DFT results

formula, system, functional, remark, energy from the valence band maximum to the vacuum level (average of both surfaces) [eV], average electron affinity (EA) of the top and bottom surfaces [eV], calculated Eg (counting any surface states) [eV]
free-standing (110) slab of tetragonal (P42/nmc) ZrO2 with 6 cation layers, "indices based on a 3.6 × 3.6 × 5.2 Å unit cell, 2×1 supercell, no adsorbates, symmetry imposed", HSE06 on r2SCAN+rVV10 geometries, not checked against measurements; keeps its phase only while its symmetry is held; the k-mesh can miss a band edge, 8.73, 3.69, 5.04